First-principles data

Cs2Ge2Cl3Br3 (space group Cm), +1.2% biaxial strain in the (001) plane / PBEsol / conduction-band effective mass 0.10 m_0
ordered In₀.₂₅Ga₀.₇₅Se (space group P3m1) / PBE+D3(BJ) / conduction-band effective mass 0.09 m_0
GaB3N2P2 (space group P3m1) / LDA / conduction-band effective mass 0.36 m_0
Ge₅Si₉ (space group R3m), +1% (101̄0) biaxial strain, out-of-plane dimension fixed / GFN1-xTB (tight binding) (remark: doubtful: the gap is so narrow that the bands may be inverted) / conduction-band effective mass 0.32 m_0